thermal ALD of CuAl on Al/Cu-terminated η2-CuAl(001) (axes b < c < a) from Cu(hfac)(cod), then AlH(CH3)2, doses: 10 Pa for 2 s then 100 Pa for 10 s, with 5 s purges, cod: 1,5-cyclooctadiene, hfac: hexafluoroacetylacetonate; a mean-field microkinetic model on RPBE//rev-vdW-DF2 (worse than guessing on published processes) (remark: this model missed its lab check; the precursor already loosens a ligand as it lands; the model has no sink for the precursor's carbon, so any that stays limits growth; some by-products' volatility is assumed; saturation is unsure, as dense layers rebuild the surface; the cycles deposit an excess of the co-reactant's metal, with solid Al2O3 favoured; the co-reactant alone keeps depositing its own metal); net Al growth per cycle (100 °C): 1.8 atoms/nm²; net Cu growth per cycle (100 °C): 0.00 atoms/nm²; net Al growth per cycle (200 °C): 270 atoms/nm²; net Cu growth per cycle (200 °C): 0.00 atoms/nm²
thermal ALD of NiAl on Al-terminated NiAl(100) from Ni(Me-amd)2, then AlH(CH3)2, doses: 10 Pa for 2 s then 100 Pa for 10 s, with 5 s purges, Me-amd: N,N'-dimethylacetamidinate; a mean-field microkinetic model on optB88-vdW//rev-vdW-DF2 (worse than guessing on published processes) (remark: this model missed its lab check; growth from the precursor alone may be false; the precursor already loosens a ligand as it lands; the model has no sink for the precursor's carbon, so any that stays limits growth; saturation is unsure, as dense layers rebuild the surface; the cycles deposit an excess of the co-reactant's metal, off the film's composition, with solid AlN favoured; the amount may depend on the film's assumed reach; the co-reactant alone keeps depositing its own metal); net Al growth per cycle (300 °C): 140000 atoms/nm²; net Ni growth per cycle (300 °C): 4.7 atoms/nm²
thermal ALD of CuAl2 on Al/Cu-terminated θ-CuAl2(101) from Cu(dmap)2, then Al(N(CH3)2)3, then H2, doses: 10 Pa for 2 s then 100 Pa for 10 s then 100 Pa for 10 s, with 5 s purges, dmap: 1-dimethylamino-2-propoxide; a mean-field microkinetic model on optB88-vdW//rev-vdW-DF2 (worse than guessing on published processes) (remark: this model missed its lab check; the precursor already loosens a ligand as it lands; the model has no sink for the precursor's carbon, so any that stays limits growth; saturation is unsure, as dense layers rebuild the surface; no growth of CuAl2, with solid Al2O3 favoured; that may be false, as this functional puts deposition too far uphill; the co-reactant alone keeps depositing its own metal); net Al growth per cycle (400 °C): 0.00 atoms/nm²; net Cu growth per cycle (400 °C): 0.0083 atoms/nm²
thermal ALD of Ni2Al3 on Al-terminated Ni2Al3(10-11) using Ni(EtCp)2 and AlH(CH3)2 dosed in that order, doses: 10 Pa for 2 s then 100 Pa for 10 s, with 5 s purges; a mean-field microkinetic model on optB88-vdW//rev-vdW-DF2 (worse than guessing on published processes) (remark: this model missed its lab check; the model has no sink for the precursor's carbon, so any that stays limits growth; the cycles deposit an excess of the co-reactant's metal, with solid C favoured; the co-reactant alone keeps depositing its own metal; not yet steady); net Al growth per cycle (200 °C): 10000 atoms/nm²; net Ni growth per cycle (200 °C): 0.00 atoms/nm²; net Al growth per cycle (300 °C): 22000 atoms/nm²; net Ni growth per cycle (300 °C): 0.00 atoms/nm²
thermal ALD of TiAl on Al-terminated γ-TiAl(110) from TiI4, then Al(CH3CH(CH2)CH3)3, doses: 10 Pa for 2 s then 100 Pa for 10 s, with 5 s purges; a mean-field microkinetic model on optB88-vdW//rev-vdW-DF2 (worse than guessing on published processes) (remark: this model missed its lab check; saturation is unsure, as dense layers rebuild the surface; growth, off the film's composition, with solid TiH2 favoured; the co-reactant alone keeps depositing its own metal; the outcome rests on a by-product's vapour pressure, which is very unsure); net Al growth per cycle (200 °C): 12 atoms/nm²; net Ti growth per cycle (200 °C): 4.0 atoms/nm²
thermal ALD of Al3Ti on Al-terminated Al3Ti(110) from Ti(CH3)Cl3, then Al(N(CH3)2)3, then H2, doses: 10 Pa for 2 s then 100 Pa for 10 s then 100 Pa for 10 s, with 5 s purges; a mean-field microkinetic model on optB88-vdW//rev-vdW-DF2 (worse than guessing on published processes) (remark: this model missed its lab check; growth from the precursor alone may be false; the model has no sink for the precursor's carbon, so any that stays limits growth; saturation is unsure, as dense layers rebuild the surface; self-limited growth, off the film's composition, with solid TiC favoured; not yet steady); net Al growth per cycle (300 °C): 0.27 atoms/nm²; net Ti growth per cycle (300 °C): 0.21 atoms/nm²